a-InGaZnO (In:Ga:Zn = 2:3:1), In atom (bonded to 5 O; 3.47 Å from the defect) at an O vacancy holding one H (charge -1; as H on metal; the missing O was bonded to 2 In and 1 Ga; nearest metals Ga at 1.8 Å, In at 2.2 Å, In at 2.2 Å, Ga at 3.4 Å and In at 3.5 Å) | LAK on r2SCAN geometries (remark: such values missed their lab check, which had only other elements; a learned potential made the glass; it may ionize in a larger cell; metals trap two of the electrons, and in HSE06 such forms are almost never as stable as charge +1; includes a lasting rearrangement of the glass) | ¹¹⁵In quadrupolar coupling constant C_Q -257 MHz
H_i in a-In-Zn-O (In:Zn = 1:3), 153-atom cell, configuration 6 | DD-PBE0 + transition-state theory with r2SCAN prefactors (remark: a learned potential made the glass; the activation energy is too high, to judge by measurements) | log₁₀(D / cm² s⁻¹) in charge state +1 at 100 °C -21.9 | log₁₀(D / cm² s⁻¹) in charge state +1 at 200 °C -17.5 | log₁₀(D / cm² s⁻¹) in charge state +1 at 300 °C -14.7 | log₁₀(D / cm² s⁻¹) in charge state +1 at 400 °C -12.8
HfO<sub>2</sub> on (110)-oriented GaAs, Ga atom (bonded to 1 O at 1.99 Å and 3 As at 2.45 to 2.63 Å; 0.7 Å into the GaAs from the interface) in a stack | hybrid DFT (HSE06) (remark: one small model of the interface) | ground-state intrinsic atomic orbital (IAO) charge on the gallium atom 0.33 e
charge-compensated Gd-doped tetragonal HfO<sub>2</sub> (P42/nmc) with Gd on 6.25% of cation sites and vacancies on 1.56% of O sites, epitaxially strained to the (111) plane of the polar phase at 0% biaxial strain, in its own lowest-energy orientation, single Hf<sub>30</sub>Gd<sub>2</sub>O<sub>63</sub> SQS | r2SCAN+rVV10 (remark: the tetragonal cell is distorted, and is tetragonal only on average) | average AIM (Bader) charge of Gd 2.22 e | average AIM (Bader) charge of Hf 2.73 e | average AIM (Bader) charge of O -1.37 e
initially bare a-Al<sub>2</sub>O<sub>3</sub> after replacement of 2.7 O/nm² with F (2 F per O replaced), reaction O(surface) + 2 HF(g) → 2 F(surface) + H2O(g), 1.11 nm² supercell | RPBE//r2SCAN+rVV10 (remark: not checked against measurements; a rebuilt layer, which a real surface needn't reach; one patch of a glass that a learned potential made; the slab may be too thin) | integral reaction energy at this coverage, averaged from zero coverage -2.16 eV | coverage-averaged reaction energy, 0.9 nm⁻² → this coverage -2.03 eV
a-HfO<sub>2</sub> surface, F surface density 6.7 nm⁻², reaction HfI3* + F* → Hf vacancy + HfFI3(g) at a top Hf atom (originally bonded to 5 F and 1 O), 1.19 nm² supercell | rev-vdW-DF2//r2SCAN+rVV10 (remark: not checked against measurements; a state may be metastable; one patch of a glass that a learned potential made; the surface is metastable, as it has a lower form) | energy to desorb the etch product 3.18 eV
polar-oriented GaN with Si<sub>3</sub>N<sub>4</sub> overlayers, N atom (bonded to 1 H at 1.03 Å, 2 Si at 1.84 to 2.10 Å and 1 Ga at 2.03 Å; 3.4 Å from the defect's centre; 1.4 Å into the amorphous Si3N4 from the interface at the Ga face (0001) of GaN) at a Ga dangling bond (backed by three N) (charge -1; 0.5 Å into the GaN from the interface at the Ga face (0001) of GaN) in a stack | hybrid DFT (HSE06) (remark: one small model of the interface; the defect has rebonded away from its first site) | ground-state intrinsic atomic orbital (IAO) charge on the nitrogen atom -0.86 e
Mn segregated to the coincidence interface between Cu(111) and Al-terminated wurtzite AlN(0001), preferred site, area per solute 0.72 nm², surface cell ratio 13:9, relative rotation 13.9°, residual AlN strain -2.2% / -2.2% | DFT (r2SCAN) (remark: an idealized interface, with no sites tried inside the AlN) | shortest Mn-Cu distance from the solute 2.53 angstrom | shortest Mn-Al distance from the solute 2.81 angstrom | shortest Mn-N distance from the solute 2.94 angstrom | atomic magnetic moment of the Mn solute, Hirshfeld partitioning 3.86 Bohr magnetons | Voronoi volume V<sub>V</sub> of solute Mn 13.1 Å^3
melt-quenched amorphous InGaZnO<sub>4</sub> (quench rate 270 K/ps), O atom (bonded to 2 Ga and 1 Zn; 2.86 Å from the defect) at an O vacancy holding one H (charge +1; as H on metal; the missing O was bonded to 2 In and 2 Zn; nearest metals Zn at 1.8 Å, Zn at 1.8 Å, In at 2.6 Å, In at 2.7 Å and Ga at 2.8 Å) | DFT (r2SCAN) (remark: not checked against measurements; a learned potential made the glass; without the cell's charged background, about 0.2 eV higher per unit of positive charge; with the core hole its sign may differ) | O 1s BE shift (initial state only) vs. mean O BE of the defect-free film -0.58 eV | initial-state chemical shift of the O 1s XPS binding energy from the same atom's defect-free value 0.00 eV
aqueous [Co(NH<sub>3</sub>)<sub>5</sub>(OH)]²⁺ ion, six-coordinate octahedral, total spin 0 | B3LYP-D4/C-PCM with no outer waters | largest harmonic wavenumber 3798 1/cm
*Ta(NH<sub>3</sub>)F<sub>4</sub> → *Ta(NH<sub>2</sub>)(HF)F<sub>3</sub> on ε-TaN(10-11) (N-terminated) | rev-vdW-DF2 (remark: this method puts whole depositions too far uphill) | surface reaction energy ΔE, each adsorbate in its own cell 0.89 eV
tungsten mononitride (WN) (Pm-3m), Co solute, rich limits from the elemental reference phases or the onset of spontaneous vacancy formation, neglecting secondary compound phases | optB86b-vdW on r2SCAN geometries (remark: not checked against measurements; this route is in doubt) | Q<sub>int</sub> (equilibrium, W-rich, from the most stable site) 5.40 eV | Q<sub>int</sub> (equilibrium, N-rich, from the most stable site) 5.40 eV
gaseous AlF(NH2)⁺, singlet, cation of: amidofluoroaluminium | ωB97X-D3(BJ) | Al–F interatomic distance 1.601 angstrom | Al–N interatomic distance 1.704 angstrom | angle subtended at Al by F and N 180 deg
aqueous HF/acetic acid etch step that breaks the Si-O bond of the SiO<sub>2</sub> model cluster Si(OSiH<sub>3</sub>)<sub>3</sub>-OH, associative mechanism, 3 additional explicit waters, preformed etchant complex at 1 mol/L | ωB97M-V/SMD//B3LYP-D4 (remark: this method missed its lab check) | gas-phase electronic contribution to ΔG‡ at 25 °C -26.1 kJ mol⁻¹ | implicit solvation contribution to the free energy barrier at 25 °C -2.2 kJ mol⁻¹ | ZPE contribution to ΔG‡ at 25 °C 14.3 kJ mol⁻¹ | thermal enthalpy component of the free energy barrier at 25 °C -5.4 kJ mol⁻¹ | activation entropy term −TΔS‡ at 25 °C 72.0 kJ mol⁻¹
gas-phase dissociation allyl → CH2CHCH + H, parent molecule: allyl radical | B2GP-PLYP-D3(BJ)//ωB97X-D3(BJ) (remark: not checked against measurements) | 0 K bond dissociation energy 4.60 eV
monoclinic (P21/c) Hf0.5Zr0.5O2 with Al on 12.5% of the cation sites and F on 6.25% of the anion sites, stress-free, one quasi-random Hf14Zr14Al4O60F4 cell | r2SCAN+rVV10 (remark: not checked against measurements) | minimum pseudocubic lattice parameter 5.080 angstrom | pseudocubic lattice parameter b<sub>pc</sub>, with a<sub>pc</sub> ≤ b<sub>pc</sub> ≤ c<sub>pc</sub> 5.104 angstrom | max(a<sub>pc</sub>, b<sub>pc</sub>, c<sub>pc</sub>) 5.332 angstrom